Simulation summary

The (112̄0) surface of rhombohedral Zn₂MgSr (R3̄m) (film thickness 4.6 Å) was studied in r2SCAN, where its density of states within about 0.2 eV of the Fermi level equals 0.901 states/eV per atom.

Within LDA, a film with its surfaces parallel to the (0001) planes of Al₂Cu₂Ni (~10 Å thick, indexed on the ordered crystal's axes, outermost Al replaced by Mn) is found to have a density of states within about 0.2 eV of the Fermi level of 1.066 states/eV per atom, a spin polarisation near the Fermi level of -30.17 % and a largest spin moment on one atom of 3.184 μB.

The (110) surface of monoclinic Sc₃Se₂S₂ (C2/m) (film thickness 7.0 Å) was studied in r2SCAN, where its density of states within about 0.2 eV of the Fermi level equals 0.348 states/eV per atom.

The (100) surface of tetragonal Mo₄Sc₃ (I4/mmm) (film thickness 6.3 Å) was studied in HISS, where its density of states within about 0.2 eV of the Fermi level equals 0.892 states/eV per atom.